First-principles data

Task: estimate the r2SCAN+rVV10, from the optical spectrum result for the niobium sulfide Nb3S4 [P63/m, no. 176].
Answer: plasma frequency ωp of the free electrons 1.76 eV

Q: What does r2SCAN+rVV10, from the optical spectrum give for the platinum gallium oxide PtGaO2 [R-3m, no. 166]?
A: The plasma frequency ωp of the free electrons is 4.59 eV.

Q: What does r2SCAN+rVV10, from the optical spectrum give for CTa2Te2 [P-3m1, no. 164]?
A: The plasma frequency ωp of the free electrons is 2.64 eV.

Task: estimate the r2SCAN, from the optical spectrum result for MgRh4Ir4 [I4/mmm].
Answer: plasma frequency ωp of the free electrons 3.62 eV

Task: estimate the r2SCAN+rVV10, from the optical spectrum result for intermetallic PtPbBi [F-43m, no. 216].
Answer: plasma frequency ωp of the free electrons 6.73 eV

Q: What does r2SCAN+rVV10, from the optical spectrum give for the thallium indium telluride TlInTe [P-3m1, no. 164] (wavelength: 633, thickness: 10)?
A: The plasma frequency ωp of the free electrons is 3.50 eV.

Q: What does r2SCAN, from the optical spectrum give for the palladium telluride Pd7Te4 [P-43m, no. 215]?
A: The plasma frequency ωp of the free electrons is 4.87 eV.

Task: estimate the r2SCAN, from the optical spectrum result for Li2CuSn2 [I41/amd].
Answer: plasma frequency ωp of the free electrons 5.07 eV

Task: estimate the r2SCAN, from the optical spectrum result for the magnesium cobalt phosphide MgCo6P4 [P-6m2, no. 187].
Answer: plasma frequency ωp of the free electrons 2.33 eV

Q: What does r2SCAN+rVV10, from the optical spectrum give for BiThSe [P4/nmm]?
A: The plasma frequency ωp of the free electrons is 4.77 eV.

Task: estimate the r2SCAN, from the optical spectrum result for AsS2Y3 [R-3m, no. 166].
Answer: plasma frequency ωp of the free electrons 3.72 eV

Task: estimate the r2SCAN+rVV10, from the optical spectrum result for BaPbBiSb [Pmmm].
Answer: plasma frequency ωp of the free electrons 5.87 eV

Q: What does r2SCAN, from the optical spectrum give for LiMg2Ga3 [P-3m1]?
A: The plasma frequency ωp of the free electrons is 7.80 eV.

Q: What does r2SCAN, from the optical spectrum give for the strontium lutetium platinum phosphide SrLuPt2P2 [P-3m1, no. 164]?
A: The plasma frequency ωp of the free electrons is 4.14 eV.

Task: estimate the r2SCAN, from the optical spectrum result for intermetallic CaLuPd2 [Fm-3m, no. 225].
Answer: plasma frequency ωp of the free electrons 6.26 eV

Task: estimate the r2SCAN, from the optical spectrum result for intermetallic Ca2IrAl [R3m, no. 160] (wavelength: 633, thickness: 10).
Answer: plasma frequency ωp of the free electrons 3.90 eV

Task: estimate the r2SCAN, from the optical spectrum result for the strontium palladium cadmium arsenide Sr3Pd3CdAs4 [Pmmm, no. 47].
Answer: plasma frequency ωp of the free electrons 3.50 eV

Q: What does r2SCAN, from the optical spectrum give for intermetallic NaGa4 [I4/mmm, no. 139] (wavelength: 221, thickness: 10)?
A: The plasma frequency ωp of the free electrons is 5.62 eV.

Task: estimate the r2SCAN, from the optical spectrum result for the calcium gallium germanide CaGaGe [P63/mmc, no. 194].
Answer: plasma frequency ωp of the free electrons 2.25 eV

Q: What does r2SCAN, from the optical spectrum give for intermetallic SrPd2Ga2 [I4/mmm, no. 139]?
A: The plasma frequency ωp of the free electrons is 5.75 eV.

Q: What does r2SCAN, from the optical spectrum give for CaPtSn [Pnma]?
A: The plasma frequency ωp of the free electrons is 3.94 eV.

Q: What does r2SCAN, from the optical spectrum give for intermetallic Pd9HgTlPb [I4mm, no. 107]?
A: The plasma frequency ωp of the free electrons is 3.40 eV.

Task: estimate the r2SCAN+rVV10, from the optical spectrum result for AsCdSb8 [R3m, no. 160].
Answer: plasma frequency ωp of the free electrons 2.67 eV

Q: What does r2SCAN, from the optical spectrum give for intermetallic Mg2Pt [P4/nmm, no. 129]?
A: The plasma frequency ωp of the free electrons is 6.13 eV.

Q: What does r2SCAN, from the optical spectrum give for Ag2Sb4Te3 [P-3m1]?
A: The plasma frequency ωp of the free electrons is 5.51 eV.

Task: estimate the r2SCAN, from the optical spectrum result for ThPoTe3 [P4/nmm] (wavelength: 1100, thickness: 10).
Answer: plasma frequency ωp of the free electrons 5.40 eV

Q: What does PBEsol, from the optical spectrum give for CHf2N3Zr2 [R-3m, no. 166] (wavelength: 800, thickness: 10)?
A: The plasma frequency ωp of the free electrons is 7.33 eV.

Task: estimate the PBEsol, from the optical spectrum result for monoclinic MoO2 [P21/c, no. 14] (wavelength: 633, thickness: 200).
Answer: plasma frequency ωp of the free electrons 2.61 eV

Q: What does r2SCAN, from the optical spectrum give for the scandium cadmium carbide Sc3CdC [Pm-3m, no. 221]?
A: The plasma frequency ωp of the free electrons is 2.48 eV.

Q: What does PBEsol, from the optical spectrum give for the calcium lead gold oxide CaPb2AuO6 [Cmmm, no. 65] (wavelength: 633, thickness: 200)?
A: The plasma frequency ωp of the free electrons is 2.22 eV.

Q: What does r2SCAN, from the optical spectrum give for the calcium thorium nickel boride CaThNi8B2 [P6/mmm, no. 191]?
A: The plasma frequency ωp of the free electrons is 3.41 eV.

Task: estimate the r2SCAN, from the optical spectrum result for intermetallic SrZn4Al [Cmmm, no. 65].
Answer: plasma frequency ωp of the free electrons 5.79 eV